Calculated properties

We ran r2SCAN on oxygen-vacancy–nitrogen complex near the interface of an amorphous Al2O3 film on amorphous InGaZnO4 (1.5 Å into the a-InGaZnO4 from interface 1) (remark: one site in one model; a nearby site is lower; a lower state of another sort isn't counted; a lower structure may be missing; the passivant doesn't stay bonded at the defect; includes a wider rearrangement of the stack; its depth differs with its charge; not checked against measurements) and found that its binding energy of N relative to a free N atom (positive if bound), Fermi level at the VBM of amorphous InGaZnO4 is 5.21 eV.
When oxygen-vacancy–nitrogen complex near the interface of an amorphous SiO2 film on amorphous InGaZnO4 (0.3 Å into the a-SiO2 from interface 1) is calculated with r2SCAN (remark: one site in one model; a nearby site is lower; a lower state of another sort isn't counted; the passivant doesn't stay bonded at the defect; includes a wider rearrangement of the stack; an unsure charge correction; its depth differs with its charge; not checked against measurements), the binding energy of N relative to a free N atom (positive if bound), Fermi level at the VBM of amorphous InGaZnO4 is 6.03 eV and the detachment energy of nitrogen as a free atom when the Fermi level lies at midgap of amorphous InGaZnO4 is 3.76 eV.